Computed values

At the r²SCAN level, tantalum iron phosphide (TaFeP) [Pnma, orthorhombic] shows a colour CIELAB (L*) of 79, a colour CIELAB (a*) of 2, a colour CIELAB (b*) of 2 and a colour CIELAB (C*) of 3. According to r²SCAN, lanthanum palladium copper germanide (LaPdCuGe₂) [I4̄m2, tetragonal] has a colour CIELAB (L*) of 72, a colour CIELAB (a*) of -1, a colour CIELAB (b*) of 2 and a colour CIELAB (C*) of 2. According to r²SCAN, dysprosium aluminum germanide (Dy₂Al₃Ge₄) [Cmce, orthorhombic] has a colour CIELAB (L*) of 83, a colour CIELAB (a*) of 0.00, a colour CIELAB (b*) of 1 and a colour CIELAB (C*) of 1. According to r²SCAN, the Mn-Pd-Ag compound MnPd₅Ag₂ [I4/mmm, tetragonal] has a colour CIELAB (L*) of 81, a colour CIELAB (a*) of 3, a colour CIELAB (b*) of 1 and a colour CIELAB (C*) of 3.